Computed values

monoclinic GeV$_2$MoO$_{10}$ (No. 4) was studied in r2SCAN+U, where its energy to create one oxygen vacancy on a crystal facet equals 2.80 eV.
Within r²SCAN, triclinic Sr$_3$Ca$_3$CuNi$_4$O$_{15}$ (No. 1) (element: O) is found to have an energy to create one oxygen vacancy on a crystal facet of 0.19 eV.
Within r2SCAN+U, trigonal Ta$_2$MoO$_6$ (No. 162) is found to have an energy to create one oxygen vacancy on a crystal facet of 5.33 eV.